Calculated properties

compound & space group & system & theory & remark & result \\
\hline
Cu₂CdSnTe₂Se₂ & C2 & temperature: 300, mass of: Cd, mass: 200.6 & Boltzmann equation in r2SCAN+rVV10, with Cd's mass set to 200.6 & - & average lattice thermal conductivity at 300 K (BTE, r2SCAN) with the atomic mass of one element changed 3.24 W/(m·K); maximum directional κL at 300 K from the r2SCAN phonon Boltzmann transport equation with one element's mass modified 3.47 W/(m·K); r2SCAN BTE phonon thermal conductivity κph in the direction of poorest heat conduction at 300 K, with one element assigned a different mass 2.84 W/(m·K); κ_lat anisotropy ratio (max/min) at 300 K from the r2SCAN phonon BTE with mass substitution on a single element 1.22; direction-averaged κL at 300 K without isotope scattering (r2SCAN phonon BTE, modified atomic mass for one element) 3.27 W/(m·K); average phonon linewidth-to-frequency ratio at 300 K from the r2SCAN Boltzmann transport equation with the mass of one element modified 2.75 % \\
Be₂InSbN₄ & Pmn2₁ & temperature: 300, mass of: Be, mass: 24.3 & Boltzmann equation in r2SCAN, with Be's mass set to 24.3 & - & average lattice thermal conductivity at 300 K (BTE, r2SCAN) with the atomic mass of one element changed 8.65 W/(m·K); maximum directional κL at 300 K from the r2SCAN phonon Boltzmann transport equation with one element's mass modified 10.30 W/(m·K); r2SCAN BTE phonon thermal conductivity κph in the direction of poorest heat conduction at 300 K, with one element assigned a different mass 7.52 W/(m·K); κ_lat anisotropy ratio (max/min) at 300 K from the r2SCAN phonon BTE with mass substitution on a single element 1.37; direction-averaged κL at 300 K without isotope scattering (r2SCAN phonon BTE, modified atomic mass for one element) 8.68 W/(m·K); average phonon linewidth-to-frequency ratio at 300 K from the r2SCAN Boltzmann transport equation with the mass of one element modified 1.68 % \\
La₃NTe₃ & Pnma & temperature: 300, mass of: Te, mass: 32.1 & Boltzmann equation in r2SCAN, with Te's mass set to 32.1 & - & average lattice thermal conductivity at 300 K (BTE, r2SCAN) with the atomic mass of one element changed 1.33 W/(m·K); maximum directional κL at 300 K from the r2SCAN phonon Boltzmann transport equation with one element's mass modified 2.04 W/(m·K); r2SCAN BTE phonon thermal conductivity κph in the direction of poorest heat conduction at 300 K, with one element assigned a different mass 0.96 W/(m·K); κ_lat anisotropy ratio (max/min) at 300 K from the r2SCAN phonon BTE with mass substitution on a single element 2.12; direction-averaged κL at 300 K without isotope scattering (r2SCAN phonon BTE, modified atomic mass for one element) 1.33 W/(m·K); average phonon linewidth-to-frequency ratio at 300 K from the r2SCAN Boltzmann transport equation with the mass of one element modified 3.44 % \\
ZnSb₂ & I4₁22 & temperature: 300, mass of: Zn, mass: 112.4 & Boltzmann equation in r2SCAN+rVV10, with Zn's mass set to 112.4 & without scattering by electrons & average lattice thermal conductivity at 300 K (BTE, r2SCAN) with the atomic mass of one element changed 1.78 W/(m·K); maximum directional κL at 300 K from the r2SCAN phonon Boltzmann transport equation with one element's mass modified 2.23 W/(m·K); r2SCAN BTE phonon thermal conductivity κph in the direction of poorest heat conduction at 300 K, with one element assigned a different mass 1.56 W/(m·K); κ_lat anisotropy ratio (max/min) at 300 K from the r2SCAN phonon BTE with mass substitution on a single element 1.43; direction-averaged κL at 300 K without isotope scattering (r2SCAN phonon BTE, modified atomic mass for one element) 1.79 W/(m·K); BTE-calculated LTC along the a axis at 300 K using r2SCAN with one element assigned a different mass 1.56 W/(m·K) \\
KY(TeO3)2 & Pnma & temperature: 300, mass of: K, mass: 85.5 & Boltzmann equation in r2SCAN, with K's mass set to 85.5 & - & average lattice thermal conductivity at 300 K (BTE, r2SCAN) with the atomic mass of one element changed 0.84 W/(m·K); maximum directional κL at 300 K from the r2SCAN phonon Boltzmann transport equation with one element's mass modified 1.25 W/(m·K); r2SCAN BTE phonon thermal conductivity κph in the direction of poorest heat conduction at 300 K, with one element assigned a different mass 0.60 W/(m·K); κ_lat anisotropy ratio (max/min) at 300 K from the r2SCAN phonon BTE with mass substitution on a single element 2.07; direction-averaged κL at 300 K without isotope scattering (r2SCAN phonon BTE, modified atomic mass for one element) 0.85 W/(m·K); average phonon linewidth-to-frequency ratio at 300 K from the r2SCAN Boltzmann transport equation with the mass of one element modified 7.51 % \\
Mg6Se5S & C2/m & temperature: 300, mass of: S, mass: 79.0 & Boltzmann equation in r2SCAN, with S's mass set to 79 & - & average lattice thermal conductivity at 300 K (BTE, r2SCAN) with the atomic mass of one element changed 6.46 W/(m·K); maximum directional κL at 300 K from the r2SCAN phonon Boltzmann transport equation with one element's mass modified 7.13 W/(m·K); r2SCAN BTE phonon thermal conductivity κph in the direction of poorest heat conduction at 300 K, with one element assigned a different mass 5.96 W/(m·K); κ_lat anisotropy ratio (max/min) at 300 K from the r2SCAN phonon BTE with mass substitution on a single element 1.20; direction-averaged κL at 300 K without isotope scattering (r2SCAN phonon BTE, modified atomic mass for one element) 6.59 W/(m·K); average phonon linewidth-to-frequency ratio at 300 K from the r2SCAN Boltzmann transport equation with the mass of one element modified 3.50 % \\
PrScO3 & Pnma & temperature: 300, mass of: Pr, mass: 87.6 & Boltzmann equation in r2SCAN, with Pr's mass set to 87.6 & - & average lattice thermal conductivity at 300 K (BTE, r2SCAN) with the atomic mass of one element changed 5.59 W/(m·K); maximum directional κL at 300 K from the r2SCAN phonon Boltzmann transport equation with one element's mass modified 5.81 W/(m·K); r2SCAN BTE phonon thermal conductivity κph in the direction of poorest heat conduction at 300 K, with one element assigned a different mass 5.15 W/(m·K); κ_lat anisotropy ratio (max/min) at 300 K from the r2SCAN phonon BTE with mass substitution on a single element 1.13; direction-averaged κL at 300 K without isotope scattering (r2SCAN phonon BTE, modified atomic mass for one element) 5.59 W/(m·K); average phonon linewidth-to-frequency ratio at 300 K from the r2SCAN Boltzmann transport equation with the mass of one element modified 2.11 % \\
ZnIn₂SnP₄ & I4̄2m & temperature: 300, mass of: Zn, mass: 24.3 & Boltzmann equation in r2SCAN+rVV10, with Zn's mass set to 24.3 & - & average lattice thermal conductivity at 300 K (BTE, r2SCAN) with the atomic mass of one element changed 31.50 W/(m·K); maximum directional κL at 300 K from the r2SCAN phonon Boltzmann transport equation with one element's mass modified 31.89 W/(m·K); r2SCAN BTE phonon thermal conductivity κph in the direction of poorest heat conduction at 300 K, with one element assigned a different mass 30.71 W/(m·K); κ_lat anisotropy ratio (max/min) at 300 K from the r2SCAN phonon BTE with mass substitution on a single element 1.04; direction-averaged κL at 300 K without isotope scattering (r2SCAN phonon BTE, modified atomic mass for one element) 33.34 W/(m·K); average phonon linewidth-to-frequency ratio at 300 K from the r2SCAN Boltzmann transport equation with the mass of one element modified 0.39 % \\
Li₂HgSiTe₄ & I4̄2m & temperature: 300, mass of: Hg, mass: 65.4 & Boltzmann equation in r2SCAN, with Hg's mass set to 65.4 & - & average lattice thermal conductivity at 300 K (BTE, r2SCAN) with the atomic mass of one element changed 2.40 W/(m·K); maximum directional κL at 300 K from the r2SCAN phonon Boltzmann transport equation with one element's mass modified 2.71 W/(m·K); r2SCAN BTE phonon thermal conductivity κph in the direction of poorest heat conduction at 300 K, with one element assigned a different mass 1.77 W/(m·K); κ_lat anisotropy ratio (max/min) at 300 K from the r2SCAN phonon BTE with mass substitution on a single element 1.53; direction-averaged κL at 300 K without isotope scattering (r2SCAN phonon BTE, modified atomic mass for one element) 2.43 W/(m·K); average phonon linewidth-to-frequency ratio at 300 K from the r2SCAN Boltzmann transport equation with the mass of one element modified 2.14 % \\
Hf₂ZrN₄ & Cmcm & temperature: 300, mass of: Hf, mass: 48.0 & Boltzmann equation in r2SCAN, with Hf's mass set to 48 & - & average lattice thermal conductivity at 300 K (BTE, r2SCAN) with the atomic mass of one element changed 13.47 W/(m·K); maximum directional κL at 300 K from the r2SCAN phonon Boltzmann transport equation with one element's mass modified 19.49 W/(m·K); r2SCAN BTE phonon thermal conductivity κph in the direction of poorest heat conduction at 300 K, with one element assigned a different mass 9.26 W/(m·K); κ_lat anisotropy ratio (max/min) at 300 K from the r2SCAN phonon BTE with mass substitution on a single element 2.11; direction-averaged κL at 300 K without isotope scattering (r2SCAN phonon BTE, modified atomic mass for one element) 13.66 W/(m·K); average phonon linewidth-to-frequency ratio at 300 K from the r2SCAN Boltzmann transport equation with the mass of one element modified 1.80 % \\
BaSn₂P₂ & R3̄m & temperature: 300, mass of: P, mass: 119.0 & Boltzmann equation in r2SCAN+rVV10, with P's mass set to 119 & without scattering by electrons & average lattice thermal conductivity at 300 K (BTE, r2SCAN) with the atomic mass of one element changed 3.77 W/(m·K); maximum directional κL at 300 K from the r2SCAN phonon Boltzmann transport equation with one element's mass modified 4.31 W/(m·K); r2SCAN BTE phonon thermal conductivity κph in the direction of poorest heat conduction at 300 K, with one element assigned a different mass 2.68 W/(m·K); κ_lat anisotropy ratio (max/min) at 300 K from the r2SCAN phonon BTE with mass substitution on a single element 1.61; direction-averaged κL at 300 K without isotope scattering (r2SCAN phonon BTE, modified atomic mass for one element) 3.81 W/(m·K); BTE-calculated LTC along the a axis at 300 K using r2SCAN with one element assigned a different mass 4.31 W/(m·K) \\
2H-CuAlO2 & P63/mmc & temperature: 300, mass of: Cu, mass: 107.9 & Boltzmann equation in r2SCAN, with Cu's mass set to 107.9 & - & average lattice thermal conductivity at 300 K (BTE, r2SCAN) with the atomic mass of one element changed 59.74 W/(m·K); maximum directional κL at 300 K from the r2SCAN phonon Boltzmann transport equation with one element's mass modified 69.29 W/(m·K); r2SCAN BTE phonon thermal conductivity κph in the direction of poorest heat conduction at 300 K, with one element assigned a different mass 54.96 W/(m·K); κ_lat anisotropy ratio (max/min) at 300 K from the r2SCAN phonon BTE with mass substitution on a single element 1.26; direction-averaged κL at 300 K without isotope scattering (r2SCAN phonon BTE, modified atomic mass for one element) 60.89 W/(m·K); average phonon linewidth-to-frequency ratio at 300 K from the r2SCAN Boltzmann transport equation with the mass of one element modified 1.43 % \\
Sr₂LuBiO₆ & P2₁/c & temperature: 300, mass of: Sr, mass: 138.9 & Boltzmann equation in r2SCAN, with Sr's mass set to 138.9 & - & average lattice thermal conductivity at 300 K (BTE, r2SCAN) with the atomic mass of one element changed 3.79 W/(m·K); maximum directional κL at 300 K from the r2SCAN phonon Boltzmann transport equation with one element's mass modified 3.95 W/(m·K); r2SCAN BTE phonon thermal conductivity κph in the direction of poorest heat conduction at 300 K, with one element assigned a different mass 3.66 W/(m·K); κ_lat anisotropy ratio (max/min) at 300 K from the r2SCAN phonon BTE with mass substitution on a single element 1.08; direction-averaged κL at 300 K without isotope scattering (r2SCAN phonon BTE, modified atomic mass for one element) 3.80 W/(m·K); average phonon linewidth-to-frequency ratio at 300 K from the r2SCAN Boltzmann transport equation with the mass of one element modified 3.11 % \\
wurtzite-stannite Cu2CdGeS4 & Pmn21 & temperature: 300, mass of: Ge, mass: 28.1 & Boltzmann equation in r2SCAN, with Ge's mass set to 28.1 & - & average lattice thermal conductivity at 300 K (BTE, r2SCAN) with the atomic mass of one element changed 4.34 W/(m·K); maximum directional κL at 300 K from the r2SCAN phonon Boltzmann transport equation with one element's mass modified 4.77 W/(m·K); r2SCAN BTE phonon thermal conductivity κph in the direction of poorest heat conduction at 300 K, with one element assigned a different mass 3.59 W/(m·K); κ_lat anisotropy ratio (max/min) at 300 K from the r2SCAN phonon BTE with mass substitution on a single element 1.33; direction-averaged κL at 300 K without isotope scattering (r2SCAN phonon BTE, modified atomic mass for one element) 4.41 W/(m·K); average phonon linewidth-to-frequency ratio at 300 K from the r2SCAN Boltzmann transport equation with the mass of one element modified 3.11 % \\
Cu₂CdSnSeS₃ & Cm & temperature: 300, mass of: Cu, mass: 6.9 & Boltzmann equation in r2SCAN+rVV10, with Cu's mass set to 6.9 & - & average lattice thermal conductivity at 300 K (BTE, r2SCAN) with the atomic mass of one element changed 6.40 W/(m·K); maximum directional κL at 300 K from the r2SCAN phonon Boltzmann transport equation with one element's mass modified 7.93 W/(m·K); r2SCAN BTE phonon thermal conductivity κph in the direction of poorest heat conduction at 300 K, with one element assigned a different mass 5.08 W/(m·K); κ_lat anisotropy ratio (max/min) at 300 K from the r2SCAN phonon BTE with mass substitution on a single element 1.56; direction-averaged κL at 300 K without isotope scattering (r2SCAN phonon BTE, modified atomic mass for one element) 6.55 W/(m·K); average phonon linewidth-to-frequency ratio at 300 K from the r2SCAN Boltzmann transport equation with the mass of one element modified 3.00 % \\
Ca₂RuH₆ & Fm3̄m & temperature: 300, mass of: Ru, mass: 190.2 & Boltzmann equation in r2SCAN, with Ru's mass set to 190.2 & - & average lattice thermal conductivity at 300 K (BTE, r2SCAN) with the atomic mass of one element changed 13.60 W/(m·K); maximum directional κL at 300 K from the r2SCAN phonon Boltzmann transport equation with one element's mass modified 13.60 W/(m·K); r2SCAN BTE phonon thermal conductivity κph in the direction of poorest heat conduction at 300 K, with one element assigned a different mass 13.60 W/(m·K); κ_lat anisotropy ratio (max/min) at 300 K from the r2SCAN phonon BTE with mass substitution on a single element 1.00; direction-averaged κL at 300 K without isotope scattering (r2SCAN phonon BTE, modified atomic mass for one element) 14.84 W/(m·K); average phonon linewidth-to-frequency ratio at 300 K from the r2SCAN Boltzmann transport equation with the mass of one element modified 1.64 % \\
ordered Mg₀.₅Hg₀.₅Se & I4̄2d & temperature: 300, mass of: Hg, mass: 24.3 & Boltzmann equation in r2SCAN+rVV10, with Hg's mass set to 24.3 & - & average lattice thermal conductivity at 300 K (BTE, r2SCAN) with the atomic mass of one element changed 1.75 W/(m·K); maximum directional κL at 300 K from the r2SCAN phonon Boltzmann transport equation with one element's mass modified 1.78 W/(m·K); r2SCAN BTE phonon thermal conductivity κph in the direction of poorest heat conduction at 300 K, with one element assigned a different mass 1.73 W/(m·K); κ_lat anisotropy ratio (max/min) at 300 K from the r2SCAN phonon BTE with mass substitution on a single element 1.03; direction-averaged κL at 300 K without isotope scattering (r2SCAN phonon BTE, modified atomic mass for one element) 1.76 W/(m·K); average phonon linewidth-to-frequency ratio at 300 K from the r2SCAN Boltzmann transport equation with the mass of one element modified 5.03 % \\
SrFeO₄ & I4₁/a & temperature: 300, mass of: Fe, mass: 101.1 & Boltzmann equation in r2SCAN, with Fe's mass set to 101.1 & without scattering by spins & average lattice thermal conductivity at 300 K (BTE, r2SCAN) with the atomic mass of one element changed 1.89 W/(m·K); maximum directional κL at 300 K from the r2SCAN phonon Boltzmann transport equation with one element's mass modified 2.17 W/(m·K); r2SCAN BTE phonon thermal conductivity κph in the direction of poorest heat conduction at 300 K, with one element assigned a different mass 1.32 W/(m·K); κ_lat anisotropy ratio (max/min) at 300 K from the r2SCAN phonon BTE with mass substitution on a single element 1.64; direction-averaged κL at 300 K without isotope scattering (r2SCAN phonon BTE, modified atomic mass for one element) 1.89 W/(m·K); BTE-calculated LTC along the a axis at 300 K using r2SCAN with one element assigned a different mass 2.17 W/(m·K) \\
BaSrMgAs₂ & Cmc2₁ & temperature: 300, mass of: Sr, mass: 40.1 & Boltzmann equation in r2SCAN+rVV10, with Sr's mass set to 40.1 & - & average lattice thermal conductivity at 300 K (BTE, r2SCAN) with the atomic mass of one element changed 2.54 W/(m·K); maximum directional κL at 300 K from the r2SCAN phonon Boltzmann transport equation with one element's mass modified 3.41 W/(m·K); r2SCAN BTE phonon thermal conductivity κph in the direction of poorest heat conduction at 300 K, with one element assigned a different mass 1.80 W/(m·K); κ_lat anisotropy ratio (max/min) at 300 K from the r2SCAN phonon BTE with mass substitution on a single element 1.90; direction-averaged κL at 300 K without isotope scattering (r2SCAN phonon BTE, modified atomic mass for one element) 2.56 W/(m·K); average phonon linewidth-to-frequency ratio at 300 K from the r2SCAN Boltzmann transport equation with the mass of one element modified 1.44 % \\
Cd2SnSiP4 & I-4 & temperature: 300, mass of: Cd, mass: 200.6 & Boltzmann equation in r2SCAN, with Cd's mass set to 200.6 & - & average lattice thermal conductivity at 300 K (BTE, r2SCAN) with the atomic mass of one element changed 9.16 W/(m·K); maximum directional κL at 300 K from the r2SCAN phonon Boltzmann transport equation with one element's mass modified 9.54 W/(m·K); r2SCAN BTE phonon thermal conductivity κph in the direction of poorest heat conduction at 300 K, with one element assigned a different mass 8.39 W/(m·K); κ_lat anisotropy ratio (max/min) at 300 K from the r2SCAN phonon BTE with mass substitution on a single element 1.14; direction-averaged κL at 300 K without isotope scattering (r2SCAN phonon BTE, modified atomic mass for one element) 9.47 W/(m·K); average phonon linewidth-to-frequency ratio at 300 K from the r2SCAN Boltzmann transport equation with the mass of one element modified 0.77 % \\
ZnIn₂GeAs₄ & I4̄2m & temperature: 300, grain: 20, mass of: Zn, mass: 30.0 & Boltzmann equation in r2SCAN+rVV10, with Zn's mass set to 30 & - & average lattice thermal conductivity at 300 K (BTE, r2SCAN) with the atomic mass of one element changed 14.29 W/(m·K); maximum directional κL at 300 K from the r2SCAN phonon Boltzmann transport equation with one element's mass modified 14.52 W/(m·K); r2SCAN BTE phonon thermal conductivity κph in the direction of poorest heat conduction at 300 K, with one element assigned a different mass 13.82 W/(m·K); κ_lat anisotropy ratio (max/min) at 300 K from the r2SCAN phonon BTE with mass substitution on a single element 1.05; direction-averaged κL at 300 K without isotope scattering (r2SCAN phonon BTE, modified atomic mass for one element) 14.39 W/(m·K); average phonon linewidth-to-frequency ratio at 300 K from the r2SCAN Boltzmann transport equation with the mass of one element modified 0.79 % \\
CsVN₂ & Fd3̄m & temperature: 300, mass of: Cs, mass: 300.0 & Boltzmann equation in r2SCAN, with Cs's mass set to 300 & - & average lattice thermal conductivity at 300 K (BTE, r2SCAN) with the atomic mass of one element changed 8.35 W/(m·K); maximum directional κL at 300 K from the r2SCAN phonon Boltzmann transport equation with one element's mass modified 8.35 W/(m·K); r2SCAN BTE phonon thermal conductivity κph in the direction of poorest heat conduction at 300 K, with one element assigned a different mass 8.35 W/(m·K); κ_lat anisotropy ratio (max/min) at 300 K from the r2SCAN phonon BTE with mass substitution on a single element 1.00; direction-averaged κL at 300 K without isotope scattering (r2SCAN phonon BTE, modified atomic mass for one element) 8.36 W/(m·K); average phonon linewidth-to-frequency ratio at 300 K from the r2SCAN Boltzmann transport equation with the mass of one element modified 2.30 % \\
chalcopyrite-type ZnSiP₂ & - & temperature: 300, mass of: Si, mass: 65.4 & Boltzmann equation in r2SCAN, with Si's mass set to 65.4 & - & average lattice thermal conductivity at 300 K (BTE, r2SCAN) with the atomic mass of one element changed 39.03 W/(m·K); maximum directional κL at 300 K from the r2SCAN phonon Boltzmann transport equation with one element's mass modified 39.43 W/(m·K); r2SCAN BTE phonon thermal conductivity κph in the direction of poorest heat conduction at 300 K, with one element assigned a different mass 38.82 W/(m·K); κ_lat anisotropy ratio (max/min) at 300 K from the r2SCAN phonon BTE with mass substitution on a single element 1.02; direction-averaged κL at 300 K without isotope scattering (r2SCAN phonon BTE, modified atomic mass for one element) 40.63 W/(m·K); average phonon linewidth-to-frequency ratio at 300 K from the r2SCAN Boltzmann transport equation with the mass of one element modified 0.81 % \\
Zn₅OS₄ & I4̄m2 & temperature: 300, mass of: Zn, mass: 112.4 & Boltzmann equation in r2SCAN, with Zn's mass set to 112.4 & - & average lattice thermal conductivity at 300 K (BTE, r2SCAN) with the atomic mass of one element changed 12.93 W/(m·K); maximum directional κL at 300 K from the r2SCAN phonon Boltzmann transport equation with one element's mass modified 13.84 W/(m·K); r2SCAN BTE phonon thermal conductivity κph in the direction of poorest heat conduction at 300 K, with one element assigned a different mass 11.12 W/(m·K); κ_lat anisotropy ratio (max/min) at 300 K from the r2SCAN phonon BTE with mass substitution on a single element 1.24; direction-averaged κL at 300 K without isotope scattering (r2SCAN phonon BTE, modified atomic mass for one element) 13.62 W/(m·K); average phonon linewidth-to-frequency ratio at 300 K from the r2SCAN Boltzmann transport equation with the mass of one element modified 1.50 % \\
Mg2InAsN4 & Pmn21 & temperature: 300, mass of: As, mass: 31.0 & Boltzmann equation in r2SCAN, with As's mass set to 31 & - & average lattice thermal conductivity at 300 K (BTE, r2SCAN) with the atomic mass of one element changed 35.19 W/(m·K); maximum directional κL at 300 K from the r2SCAN phonon Boltzmann transport equation with one element's mass modified 37.94 W/(m·K); r2SCAN BTE phonon thermal conductivity κph in the direction of poorest heat conduction at 300 K, with one element assigned a different mass 30.00 W/(m·K); κ_lat anisotropy ratio (max/min) at 300 K from the r2SCAN phonon BTE with mass substitution on a single element 1.26; direction-averaged κL at 300 K without isotope scattering (r2SCAN phonon BTE, modified atomic mass for one element) 35.95 W/(m·K); average phonon linewidth-to-frequency ratio at 300 K from the r2SCAN Boltzmann transport equation with the mass of one element modified 0.50 % \\
Mg₄VO₅ & C2/m & temperature: 300, mass of: V, mass: 24.3 & Boltzmann equation in r2SCAN, with V's mass set to 24.3 & without scattering by spins & average lattice thermal conductivity at 300 K (BTE, r2SCAN) with the atomic mass of one element changed 32.72 W/(m·K); maximum directional κL at 300 K from the r2SCAN phonon Boltzmann transport equation with one element's mass modified 35.53 W/(m·K); r2SCAN BTE phonon thermal conductivity κph in the direction of poorest heat conduction at 300 K, with one element assigned a different mass 27.97 W/(m·K); κ_lat anisotropy ratio (max/min) at 300 K from the r2SCAN phonon BTE with mass substitution on a single element 1.27; direction-averaged κL at 300 K without isotope scattering (r2SCAN phonon BTE, modified atomic mass for one element) 35.63 W/(m·K); BTE-calculated LTC along the a axis at 300 K using r2SCAN with one element assigned a different mass 33.70 W/(m·K) \\
clinopyroxene MgGeO₃ & C2/c & temperature: 300, mass of: Mg, mass: 112.4 & Boltzmann equation in r2SCAN, with Mg's mass set to 112.4 & - & average lattice thermal conductivity at 300 K (BTE, r2SCAN) with the atomic mass of one element changed 9.21 W/(m·K); maximum directional κL at 300 K from the r2SCAN phonon Boltzmann transport equation with one element's mass modified 11.43 W/(m·K); r2SCAN BTE phonon thermal conductivity κph in the direction of poorest heat conduction at 300 K, with one element assigned a different mass 7.42 W/(m·K); κ_lat anisotropy ratio (max/min) at 300 K from the r2SCAN phonon BTE with mass substitution on a single element 1.54; direction-averaged κL at 300 K without isotope scattering (r2SCAN phonon BTE, modified atomic mass for one element) 9.44 W/(m·K); average phonon linewidth-to-frequency ratio at 300 K from the r2SCAN Boltzmann transport equation with the mass of one element modified 1.40 % \\
Cu₂HgSiTe₂Se₂ & Fmm2 & temperature: 300, mass of: Hg, mass: 112.4 & Boltzmann equation in r2SCAN+rVV10, with Hg's mass set to 112.4 & - & average lattice thermal conductivity at 300 K (BTE, r2SCAN) with the atomic mass of one element changed 1.10 W/(m·K); maximum directional κL at 300 K from the r2SCAN phonon Boltzmann transport equation with one element's mass modified 1.31 W/(m·K); r2SCAN BTE phonon thermal conductivity κph in the direction of poorest heat conduction at 300 K, with one element assigned a different mass 0.87 W/(m·K); κ_lat anisotropy ratio (max/min) at 300 K from the r2SCAN phonon BTE with mass substitution on a single element 1.49; direction-averaged κL at 300 K without isotope scattering (r2SCAN phonon BTE, modified atomic mass for one element) 1.11 W/(m·K); average phonon linewidth-to-frequency ratio at 300 K from the r2SCAN Boltzmann transport equation with the mass of one element modified 4.58 % \\
LiMgAlH₆ & P321 & temperature: 300, mass of: H, mass: 8.0 & Boltzmann equation in r2SCAN+rVV10, with H's mass set to 8 & - & average lattice thermal conductivity at 300 K (BTE, r2SCAN) with the atomic mass of one element changed 5.48 W/(m·K); maximum directional κL at 300 K from the r2SCAN phonon Boltzmann transport equation with one element's mass modified 5.60 W/(m·K); r2SCAN BTE phonon thermal conductivity κph in the direction of poorest heat conduction at 300 K, with one element assigned a different mass 5.42 W/(m·K); κ_lat anisotropy ratio (max/min) at 300 K from the r2SCAN phonon BTE with mass substitution on a single element 1.03; direction-averaged κL at 300 K without isotope scattering (r2SCAN phonon BTE, modified atomic mass for one element) 5.53 W/(m·K); average phonon linewidth-to-frequency ratio at 300 K from the r2SCAN Boltzmann transport equation with the mass of one element modified 1.98 % \\
Al₂Te₂Se & Cc & temperature: 300, mass of: Al, mass: 114.8 & Boltzmann equation in r2SCAN+rVV10, with Al's mass set to 114.8 & - & average lattice thermal conductivity at 300 K (BTE, r2SCAN) with the atomic mass of one element changed 4.05 W/(m·K); maximum directional κL at 300 K from the r2SCAN phonon Boltzmann transport equation with one element's mass modified 5.10 W/(m·K); r2SCAN BTE phonon thermal conductivity κph in the direction of poorest heat conduction at 300 K, with one element assigned a different mass 3.32 W/(m·K); κ_lat anisotropy ratio (max/min) at 300 K from the r2SCAN phonon BTE with mass substitution on a single element 1.54; direction-averaged κL at 300 K without isotope scattering (r2SCAN phonon BTE, modified atomic mass for one element) 4.10 W/(m·K); average phonon linewidth-to-frequency ratio at 300 K from the r2SCAN Boltzmann transport equation with the mass of one element modified 1.03 % \\
AgZn₂AlTe₄ & I4̄2m & temperature: 300, mass of: Ag, mass: 63.5 & Boltzmann equation in r2SCAN+rVV10, with Ag's mass set to 63.5 & - & average lattice thermal conductivity at 300 K (BTE, r2SCAN) with the atomic mass of one element changed 5.95 W/(m·K); maximum directional κL at 300 K from the r2SCAN phonon Boltzmann transport equation with one element's mass modified 6.08 W/(m·K); r2SCAN BTE phonon thermal conductivity κph in the direction of poorest heat conduction at 300 K, with one element assigned a different mass 5.69 W/(m·K); κ_lat anisotropy ratio (max/min) at 300 K from the r2SCAN phonon BTE with mass substitution on a single element 1.07; direction-averaged κL at 300 K without isotope scattering (r2SCAN phonon BTE, modified atomic mass for one element) 6.04 W/(m·K); average phonon linewidth-to-frequency ratio at 300 K from the r2SCAN Boltzmann transport equation with the mass of one element modified 1.37 % \\
SrNd2O4 & Fd-3m & temperature: 300, mass of: Sr, mass: 200.0 & Boltzmann equation in r2SCAN, with Sr's mass set to 200 & - & average lattice thermal conductivity at 300 K (BTE, r2SCAN) with the atomic mass of one element changed 9.72 W/(m·K); maximum directional κL at 300 K from the r2SCAN phonon Boltzmann transport equation with one element's mass modified 9.72 W/(m·K); r2SCAN BTE phonon thermal conductivity κph in the direction of poorest heat conduction at 300 K, with one element assigned a different mass 9.72 W/(m·K); κ_lat anisotropy ratio (max/min) at 300 K from the r2SCAN phonon BTE with mass substitution on a single element 1.00; direction-averaged κL at 300 K without isotope scattering (r2SCAN phonon BTE, modified atomic mass for one element) 9.83 W/(m·K); average phonon linewidth-to-frequency ratio at 300 K from the r2SCAN Boltzmann transport equation with the mass of one element modified 2.25 % \\